{"formula": "Zn diffusion along the Σ17 (410)[001] symmetric tilt grain boundary in fcc Cu", "xc": "DFT (r2SCAN)", "remark": "this method missed its lab check", "energy of the substitutional Zn above the most stable state of Zn there [eV]": 0.00, "energy of the pair of substitutional Zn and a vacancy on Cu sites above the most stable state of Zn there [eV]": 0.42, "energy of the Zn interstitial or interstitialcy above the most stable state of Zn there [eV]": 0.35}